Heusler TiCo2Al [Fm-3m] was studied in PBEsol+DMFT, where its highest long-lived on-site d-electron moment in the paramagnetic (PM) phase equals 0.360 Bohr magnetons, its max. instantaneous d moment equals 1.583 Bohr magnetons and its mass enhancement m*/m equals 1.676.
Within PET-OMAD-S (machine-learned potential), rhombohedral Rh4Cu [R-3m] is found to have an incompressibility of 257 GPa.